Crystal, Symmetry, Case, experiment, Functional, Remark, Result
ZrRu3Al2, Cmmm, -, -, r2SCAN, -, magnetic moment 0.0 μB/atom
Y2Nb3N, P4/nmm, -, -, r2SCAN, the magnetic order is undecided, magnetic moment 0.0 μB/atom
YCuAs2, P4/nmm, (101) surface, -, r2SCAN+rVV10, -, work function 4.6 eV
CsCdScSe3, Cmcm, -, -, r2SCAN, -, formation energy -1.5 eV/atom
Fe8Co2Ge, C2/m, -, -, r2SCAN, -, bulk modulus 169 GPa
In12Ga11Si2P23, P3m1, -, -, r2SCANh, -, formation energy -0.4 eV/atom
LiGaS2, I-42d, -, LiGaS2 (Pna21): density 2.94 g/cm³ (calculated X-ray density), r2SCAN+rVV10, -, density 2.97 g/cm³; energy above competing phases -97 meV/atom; cohesive energy 3.89 eV/atom
NaPd3Ge2, Imma, -, -, r2SCAN, -, formation energy -0.5 eV/atom
PrFeB4, I4/mmm, -, -, r2SCAN, -, bulk modulus 176 GPa
Cs2SiSe3, C2/m, -, -, HSE06, -, calculated least direct gap 3.26 eV; calculated band gap with spin-orbit coupling 3.15 eV
ZrZn2Al, P4/mmm, (111) surface, -, PBEsol, -, work function 4.0 eV
Zn5Sn3P6Te2, I-43m, -, -, r2SCAN, -, formation energy -0.3 eV/atom
Y5Ta2O12, C2/m, -, -, r2SCAN+rVV10, -, bulk modulus 168 GPa
Sc2Nb2AlC2Cl, R-3m, -, -, r2SCAN, -, calculated band gap 0.0 eV
Zr2Ti19Al39, Pmm2, -, -, r2SCAN, -, shear modulus 88 GPa; Young's modulus 210 GPa
SnB4O7, Cc, -, -, r2SCAN, -, magnetic moment 0.0 μB/atom
Lu2Sc3O7, C2/m, -, -, PBEsol, -, shear modulus 103 GPa; Young's modulus 263 GPa
NiPd5Zn2, Pmmm, neutral missing zinc atom, -, r2SCAN, -, change of the net moment by a vacancy 0.61 μB
CaMg2AsP, P21/m, carriers: holes, -, HSE06, -, "hole mass in HSE06, in the lightest direction 0.27 mₑ; hole mass in HSE06, in the heaviest direction 1.06 mₑ; assured density-of-states mass of the holes in HSE06 0.54 mₑ; complexity factor of the holes in HSE06 1.1; assured complexity factor of the holes in HSE06 1.1; least vertical distance from the holes' band to the next, near its edge, in HSE06 0.05 eV"
Y4Bi3S, R-3m, -, -, r2SCAN+rVV10, -, density 7.42 g/cm³; energy above competing phases 58 meV/atom; cohesive energy 4.89 eV/atom; states at Fermi level 0.24 per eV per atom
HgInP2, P-4m2, -, -, r2SCAN+rVV10, -, shear modulus 16 GPa; Young's modulus 45 GPa
AcCo2Si2, P4/nmm, -, -, r2SCAN, -, volume 17 Å³/atom
ThCuAsO, P4/nmm, -, -, r2SCAN, -, bulk modulus 134 GPa
KIr2Sb2, I4/mmm, -, -, r2SCAN+rVV10, -, magnetic moment 0.0 μB/atom
LiCa2AsSe, P63/mmc, -, -, HSE06, -, calculated least direct gap 2.93 eV; calculated band gap with spin-orbit coupling 1.95 eV
KNb24C12O8, P-3m1, -, -, r2SCAN, -, shear modulus 53 GPa; Young's modulus 136 GPa
Ca3C18F2, P-62m, -, -, r2SCAN+rVV10, -, shear modulus 82 GPa; Young's modulus 206 GPa
YAuTe2, P3m1, (0001) surface, -, r2SCAN, may be polar, surface energy 0.1 J/m2
TaRhPt, Pnma, (001) surface, -, r2SCAN, -, surface energy 2.2 J/m2
V3Tc2, I4/mmm, -, -, r2SCAN, -, mean energy of a set of vacancies 3.41 eV
Mg3Se2S, P-3m1, -, -, r2SCAN+rVV10, -, bulk modulus 72 GPa
Be5Sb2Te4, I41/amd, (100) surface, -, r2SCAN, -, surface energy 0.5 J/m2